First-principles data

Within revPBE, LiAgBi2I8 (C2/m) (remark: doubtful: it includes the strain energy of another functional's geometry) is found to have an AgBiI<sub>4</sub>–LiBiI<sub>4</sub> mixing energy (Imma endmembers as reference) of 0.806 meV per atom.